Computed values

| formula | space group | case | experiment | functional | remark | result |
|---|---|---|---|---|---|---|
| Ag | - | - | plasma energy 9.17 eV (Drude fit to measured dielectric function) | r²SCAN | - | avg. Fermi velocity v_F 14.68 10⁵ m/s; isotropically averaged Drude plasma energy 9.335 eV; orientation-averaged ρλ product 8.500 10⁻¹⁶ Ω m² |
| CsCl-type CaPd | Pm-3m | - | - | optB88-vdW | doubtful | avg. Fermi velocity v_F 4.613 10⁵ m/s |
| NiAs-type NiTe | P63/mmc | - | - | GGA-PBE | doubtful | avg. Fermi velocity v_F 4.420 10⁵ m/s |
| In2NSb | R3m, #160 | lattice parameters set to In2NAs values | - | GGA-PBEsol | doubtful | avg. Fermi velocity v_F 4.955 10⁵ m/s |